{"compound": "Al3Pt4MgCa2", "space_group": "#115", "method": "HSE06 hybrid DFT", "electronic density of states near the Fermi level (within about 0.4 eV) [states/eV per atom]": 0.332}